Computed values

Task: estimate the HISS result for the (11-20) surface of YAgOSe (R-3m) (9.9 Å film).
Answer: VBM depth below vacuum 5.83 eV